Computed values

compound; symmetry; system; functional; remark; result
diamond cubic Si; Fd-3m; In on Si's site next to Sn on Si's site, net spin 1 μB at charge 0 and 0 μB at charge -1; HSE06 + one-dimensional multiphonon theory; "the pair isn't bound at some charges; from an extrapolated curve; other routes probably dominate; such values missed their lab check badly, and real capture can be far faster"; "direct non-radiative multiphonon capture cross-section for holes at 450 K, defect initially in charge state -1 1.7e-14 cm²; hole capture coefficient Cp at 300 K by direct multiphonon capture, initial charge state -1 1.5e-07 cm³/s; activation energy of the hole capture cross section near 300 K for charge state -1 0.04 eV"
zinc-blende CdTe; -; Os on the Cd site (OsCd), total spin moment of 1 μB in the +1 charge state and 2 μB in the 0 charge state; HSE06 + one-dimensional multiphonon theory; "the spin is unsure; from an extrapolated curve; other routes probably dominate; such values missed their lab check badly, and real capture can be far faster"; "direct non-radiative multiphonon capture cross-section for holes at 450 K, defect initially in charge state 0 2.3e-20 cm²; hole capture coefficient Cp at 300 K by direct multiphonon capture, initial charge state 0 1.2e-15 cm³/s; activation energy of the hole capture cross section near 300 K for charge state 0 0.39 eV"